formula  space group  functional  remark  result  lab value
TaV2 Laves phase  Fd-3m  HISS  -  lowest zone-centre optic mode frequency (negative when imaginary) -116.2 cm⁻¹  -
gallium niobate  F-43m  DFT-PBEsol  -  lowest zone-centre optic mode frequency (negative when imaginary) 24.90 cm⁻¹; mean electronic dielectric constant ε∞ 2.443; polarization-averaged long-wavelength refractive index 1.563; linear birefringence (e-ray index minus o-ray index) 0.000  -
YOF  P21/c  DFT-r2SCAN  -  lowest zone-centre optic mode frequency (negative when imaginary) 61.89 cm⁻¹; mean electronic dielectric constant ε∞ 3.068; polarization-averaged long-wavelength refractive index 1.752  YOF (orthorhombic): refractive index 1.76 (at 589 nm)
Y2MoO2  I4/mmm  DFT-HSE06  not the ground state  lowest zone-centre optic mode frequency (negative when imaginary) 91.91 cm⁻¹  -
InAl3Sb4  Cm  DFT-PBEsol  -  lowest zone-centre optic mode frequency (negative when imaginary) 38.44 cm⁻¹  -
Ti3Ir2Ga3  P-62m  MACE-MPA-0 (machine-learned potential)  -  lowest zone-centre optic mode frequency (negative when imaginary) 70.83 cm⁻¹  -
NiCuIn  Amm2  DFT-r2SCAN  -  lowest zone-centre optic mode frequency (negative when imaginary) 48.94 cm⁻¹  -
La2NiC2  I4/mmm  DFT-PBEsol  -  lowest zone-centre optic mode frequency (negative when imaginary) 74.47 cm⁻¹  -